DFT results

DFT-r2SCAN predicts that CuAg3 (C2/m) has a states at the Fermi level of 0.27 per eV per atom. r2SCAN+rVV10 shifted to the HSE06 gap predicts that C20H16CoN6O10 (P-1) has a refractive index at 589 nm (at 13° from a) of 1.51, a refractive index at 589 nm (at 37° from c) of 1.89 and a refractive index at 589 nm (at 39° from b) of 1.96. DFT-r2SCAN predicts that CaLa2Pd4Ga3 (P-4m2) has a states at the Fermi level of 0.64 per eV per atom. r2SCAN+rVV10 predicts that Ba2Cu2ZrSe5 (C2/m) has an electron density of states mass of 0.66 m_e, an effective density of conduction states at 300 K of 1.4e+19 per cm³, a distance to the next conduction band of 1.22 eV, a hole mass of 0.66 m_e, a hole density of states mass of 0.70 m_e and an effective density of valence states at 300 K of 1.5e+19 per cm³. DFT-r2SCAN gives CaAg4In2Ga (R-3m) an interband ε2 (3 eV) of 7.4 and an interband ε2 (5 eV) of 2.8. DFT-r2SCAN predicts that YSc3Au4 (R-3m) has a resistivity times mean free path along worst axis of 15.0 ×10⁻¹⁶ Ω m². r2SCAN+rVV10 gives TlScSeS (R3m) a mean electron mass of 0.51 electron masses. DFT-r2SCAN gives ScMgNiCu (F-43m) a states at the Fermi level of 0.62 per eV per atom. r2SCAN+U predicts that Fr2KV3F12 (R-3) has an other spins edge below the valence band top of 3.39 eV and an other spins edge above the conduction band bottom of 1.22 eV. DFT-r2SCAN predicts that Mn2Pd6Au (Fmmm) has a states at the Fermi level per eV per atom of its element (Mn 3d) of 0.14, a states at the Fermi level per eV per atom of its element (Pd 4d) of 0.51 and a states at the Fermi level per eV per atom of its element (Au 5d) of 0.16. r2SCAN+rVV10 gives Cs2NaPCl6 (Fm-3m) an energy above hull of 33 meV/atom, a cohesive energy of 3.10 eV/atom and a density of 3.23 g/cm³. DFT-r2SCAN predicts that Ba2Au6SiBi (R-3m) has an electrons per atom (filled shells, Bi 6s) of 1.9, a band centre from the Fermi level (filled shells, Bi 6s) of -10.92 eV, an electrons per atom (filled shells, Bi 6p) of 3.9 and a band centre from the Fermi level (filled shells, Bi 6p) of -2.84 eV.